Simulation summary

At the r²SCAN level, lithium incorporated on the aluminum sublattice in monoclinic ordered Ga₀.₁₂₅Al₀.₈₇₅N in No. 8 (ordered compound, not a random alloy, Wyckoff site 2a, 4 × N at d_avg = 1.90 Å) (remark: this charge state isn't settled) shows a Bader charge on Li for defect charge state q = +4 of 0.86 e.